Computed values

1. Sc4GeTe4 (C2/m), p-type carriers: r2SCAN + spin-orbit coupling (remark: The undoped crystal's own electrons and holes change the coefficient by 10 μV/K or more up to 10²⁰ per cm³ at 300 K, up to 10²⁰ at 600 K and up to 10²⁰ at 900 K, and the second set's often at heavier doping and lower temperature too. Those values, of which some even have their sign reversed, hang on the overlap, and on giving electrons and holes the same relaxation time. r2SCAN can close a real gap. HSE06 gives these bands no gap) S (600 K, doping 1e+18 cm⁻³) -31 uV/K, S (600 K, doping 1e+19 cm⁻³) -31 uV/K, S (600 K, doping 1e+20 cm⁻³) -25 uV/K, S (600 K, doping 1e+21 cm⁻³) 30 uV/K
2. DyCuOSe (P4/nmm), p-type carriers: r2SCAN + spin-orbit coupling S (600 K, doping 1e+18 cm⁻³) 666 uV/K, S (600 K, doping 1e+19 cm⁻³) 468 uV/K, S (600 K, doping 1e+20 cm⁻³) 279 uV/K, S (600 K, doping 1e+21 cm⁻³) 120 uV/K
3. strontium magnesium tantalate (P-3m1), conduction electrons: r2SCAN + spin-orbit coupling S (600 K, doping 1e+18 cm⁻³) -586 uV/K, S (600 K, doping 1e+19 cm⁻³) -390 uV/K, S (600 K, doping 1e+20 cm⁻³) -217 uV/K, S (600 K, doping 1e+21 cm⁻³) -108 uV/K
4. CuAlTeS (Cc), conduction electrons: HSE06 + spin-orbit coupling S (600 K, doping 1e+18 cm⁻³) -572 uV/K, S (600 K, doping 1e+19 cm⁻³) -377 uV/K, S (600 K, doping 1e+20 cm⁻³) -197 uV/K, S (600 K, doping 1e+21 cm⁻³) -69 uV/K
5. ZnInGaSe3S (P1), electrons: r2SCAN + spin-orbit coupling S (600 K, doping 1e+18 cm⁻³) -371 uV/K, S (600 K, doping 1e+19 cm⁻³) -186 uV/K, S (600 K, doping 1e+20 cm⁻³) -62 uV/K
6. AgSnVO5 (C2/c), conduction electrons: r2SCAN + spin-orbit coupling S (600 K, doping 1e+18 cm⁻³) -619 uV/K, S (600 K, doping 1e+19 cm⁻³) -421 uV/K, S (600 K, doping 1e+20 cm⁻³) -229 uV/K, S (600 K, doping 1e+21 cm⁻³) -75 uV/K
7. Te2Se (P63mc), holes: r2SCAN + spin-orbit coupling (remark: The undoped crystal's own electrons and holes change the coefficient by 10 μV/K or more up to 10¹⁹ per cm³ at 600 K and up to 10²⁰ at 900 K, and the second set's often at heavier doping and lower temperature too. Those values, of which some even have their sign reversed, hang on the gap, and on giving electrons and holes the same relaxation time. r2SCAN usually makes a gap too narrow. HSE06 gives these bands a gap of 0.41 eV) S (600 K, doping 1e+18 cm⁻³) 30 uV/K, S (600 K, doping 1e+19 cm⁻³) 392 uV/K, S (600 K, doping 1e+20 cm⁻³) 316 uV/K, S (600 K, doping 1e+21 cm⁻³) 134 uV/K
8. fergusonite lutetium niobate (C2/c), conduction electrons: HSE06 + spin-orbit coupling S (600 K, doping 1e+18 cm⁻³) -788 uV/K, S (600 K, doping 1e+19 cm⁻³) -590 uV/K, S (600 K, doping 1e+20 cm⁻³) -393 uV/K, S (600 K, doping 1e+21 cm⁻³) -204 uV/K